Simulation summary

compound  space group  theory  density of states at the Fermi energy [per eV per atom]
Sr2Pd3  Cmce  r2SCAN meta-GGA  0.22